Simulation summary

the gas-phase reaction [Ge(OEt)2]2 → 2 Ge(OEt)2 by a collision-limit estimate on ωB97M-V//PBE0-D3(BJ) (remark: not checked against measurements) -> upper bound on log10(k∞/s⁻¹) at 200 °C 7.7, upper bound on log10(k∞/s⁻¹) at 300 °C 9.8, upper bound on log10(k∞/s⁻¹) at 400 °C 11.3